Computed values

Q: What does DFT (PBEsol) give for Ti₃Ni₂AgAl₁₅ intermetallic (Cm)?
A: The volume per atom is 15.5 A^3/atom.

Q: What does r2SCAN meta-GGA give for a ZnCaSbH(112̄0) slab (R3m) (6.4 Å film)?
A: The ionization potential (IP) is 4.47 eV.

Task: estimate the MACE-MPA-0 (machine-learned potential) result for La₅CS₄ (I4/m).
Answer: lowest optical phonon frequency at Γ (imaginary shown as negative) -64.56 1/cm

Task: estimate the r2SCAN+rVV10 result for a 2D form of platinum sulfide PtS₂ (Pbca) (1 layer).
Answer: cleavage energy 0.37 J/m2

Task: estimate the EAM (force field) result for the (100) surface of TiCu4 (I4/m) (11.6 Å film).
Answer: surface formation energy 1.77 J/m2

Q: What does r2SCAN meta-GGA give for the (110) surface of HfPdNi (I4mm) (6.9 Å film)?
A: The mean nearest-neighbour distance is 2.604 Å, the slab thickness d between the centres of the outermost atoms is 4.609 Å and the min. internuclear distance is 2.510 Å.

Task: estimate the mBEEF result for the point defect In_Al in a sheet of magnesium aluminum selenide MgAl₂Se₄ (1 in 8).
Answer: CBM depth below vacuum 3.80 eV

Task: estimate the MS-B86bl result for the (112̄0) surface of tin germanide SnGe₃ (R3̄) (10.3 Å film).
Answer: vacuum work function 4.47 eV

Task: estimate the r2SCAN meta-GGA result for the (110) surface of MnRu₅Al₄ intermetallic (P4/mmm) (8.4 Å film).
Answer: vacuum work function 4.76 eV

Task: estimate the r2SCAN meta-GGA result for the (0001) surface of Pt₃Al₂ intermetallic (P6₃/mmc) (19.4 Å film).
Answer: mean density of states in a window of roughly ±0.2 eV centred on EF 0.263 states/eV per atom

Task: estimate the LAK result for the cesium yttrium lutetium bromide CsYLuBr₇ (Amm2) (remark: doubtful: it includes the strain energy of another functional's geometry).
Answer: mixing energy relative to CsY₂Br₇ and CsLu₂Br₇ in the Cmmm structure 1.242 meV/atom

Q: What does DFT-LDA give for V6Cr5Al (C2/m)?
A: The mean density of states in a window of roughly ±0.4 eV centred on EF is 0.919 states/eV per atom.

Task: estimate the r2SCAN meta-GGA result for the (101̄0) surface of NiIn₆Bi₂ intermetallic (P6̄2m) (6.9 Å film).
Answer: vacuum work function 4.26 eV

Task: estimate the vdW-DF-cx result for the point defect v_Au⁰ in YAuBi₂ intermetallic (P4/mmm) (32-atom cell, from the pure elements) (remark: doubtful: it includes the strain energy of another functional's geometry).
Answer: defect formation enthalpy ΔHf 0.63 eV

Q: What does r2SCAN+SOC give for the (11-20) surface of HgBiAs (P3m1) (10.2 Å film)?
A: The CBM depth below vacuum is 3.97 eV.

Task: estimate the r2SCAN+SOC result for Au substituting for Ir (next to 4 Ir, 6 Ta and 2 W) in Ta3WIr4 (Pmmm) (1 in 16) (remark: doubtful: it includes the strain energy of another functional's geometry).
Answer: ΔE_sub 1.12 eV

Q: What does DFT (PBEsol) give for RuRh₂Pd intermetallic (P4/mmm)?
A: The mean density of states in a window of roughly ±0.2 eV centred on EF is 1.135 states/eV per atom, the average Fermi velocity is 4.401 10⁵ m/s, the Voigt–Reuss–Hill shear modulus is 148.5 GPa, the VRH Young's modulus is 377.7 GPa, the c11 is 530.1 GPa and the c12 is 113.5 GPa.

Task: estimate the PET-OMat-S (machine-learned potential) result for the (001) surface of nickel tantalum oxide NiTa₂O₆ (P4₂/mnm) (18.0 Å film).
Answer: surface formation energy 2.11 J/m2

Task: estimate the MACE-MPA-0 (machine-learned potential) result for the scandium thallium indium selenide Sc₂TlInSe₄ (P2/m).
Answer: mixing energy relative to ScInSe₂ and ScTlSe₂ in the R3̄m structure 2.450 meV/atom

Q: What does HISS give for the (110) surface of Ag₃CuAl₃ intermetallic (I4mm) (10.5 Å film) (remark: doubtful: the k-mesh, or the interpolation on it, may be too coarse)?
A: The vacuum work function is 4.49 eV.

Task: estimate the DFT-LDA result for Ti4N3 (I4/mmm) (remark: doubtful: it includes the strain energy of another functional's geometry).
Answer: heat of formation -2.01 eV per atom

Q: What does optB86b-vdW give for the (001) surface of V₃Cr₂ intermetallic (I4/mmm) (7.3 Å film)?
A: The mean density of states in a window of roughly ±0.2 eV centred on EF is 1.154 states/eV per atom.

Task: estimate the r2SCAN meta-GGA result for the point defect In_Sn⁰ in In₂SnGeP₄ (Fmm2) (32-atom cell, from the pure elements).
Answer: defect formation enthalpy ΔHf -0.47 eV

Task: estimate the PET-MAD-S 1.6 (machine-learned potential) result for In₃Hg₂Ag₃Te₆Se₂ (P1).
Answer: heat of formation -0.36 eV per atom

Q: What does HSE12 give for the (001) surface of Ti3ZnAl (Cmcm) (7.8 Å film)?
A: The calculated bandgap is 0.00 eV.

Q: What does DFT (PBEsol) give for a neutral Ge vacancy in Sn2GeSiO8 (P2/m) (48-atom cell) (remark: doubtful: the moment doesn't fit the electron count, so bands are partly filled on this k-mesh)?
A: The net μ_spin per cell is 3.639 Bohr magnetons and the maximum site-projected spin moment is 0.445 Bohr magnetons.

Task: estimate the r2SCAN meta-GGA result for FeCu₄Pd₄ intermetallic (I4/mmm).
Answer: net magnetization 0.47 μ_B/atom

Q: What does BLYP give for the (010) surface of Fe₂Pt₃ intermetallic (Fdd2) (9.7 Å film) (remark: doubtful: the cells may differ in a second way, such as a distortion that only some of them made, so their differences needn't come from the stated change)?
A: The net magnetization is 1.44 μ_B/atom.

Task: estimate the HSE12s result for a PbCO₂Cl(110) slab (C2/m) (4.1 Å film).
Answer: CBM depth below vacuum 3.22 eV

Task: estimate the HISS result for SnPb₂SSe₂ (P3̄m1).
Answer: calculated smallest valence-to-conduction band gap at the same k-point 0.540 eV

Q: What does DFT (PBEsol) give for the zirconium titanium silicide Zr₃Ti₅Si₄ (Pm)?
A: The volume per atom is 16.6 A^3/atom.

Task: estimate the SevenNet-0 (machine-learned potential) result for the point defect K_V in VPd₃ intermetallic (Pm3̄m) (1 in 8).
Answer: ΔE_sub 1.55 eV